Computed values

DFT (r2SCAN) run on Ru (Fm-3m), Te on Ru's site at the coherent twin boundary on (111) finished: Bader charge on Te at the site closest to the fault plane = 0.14 e, nearest-neighbor distance of Te on the site nearest the fault plane = 2.722 Å, Bader charge of Te far from the fault = 0.09 e, Te nearest-neighbour distance far from the fault plane = 2.764 Å, relaxation volume far from the fault = 7.0 Å^3
DFT (r2SCAN) run on W (Im3̄m, no. 229), substitutional Te solute on the W site at a coherent (112) twin boundary finished: Bader charge on Te at the site closest to the fault plane = -0.58 e, nearest-neighbor distance of Te on the site nearest the fault plane = 2.791 Å, Bader charge of Te far from the fault = -0.56 e, Te nearest-neighbour distance far from the fault plane = 2.793 Å, relaxation volume far from the fault = 3.4 Å^3
DFT (r2SCAN) run on Ta (Im3̄m, no. 229), substitutional Te on the Ta site at the maximum of the generalized stacking fault energy (GSFE) curve for 1/2[11̄1] slip on the (110) plane finished: Bader charge on Te at the site closest to the fault plane = -1.07 e, nearest-neighbor distance of Te on the site nearest the fault plane = 2.862 Å, Bader charge of Te far from the fault = -1.05 e, Te nearest-neighbour distance far from the fault plane = 2.926 Å, relaxation volume far from the fault = 2.9 Å^3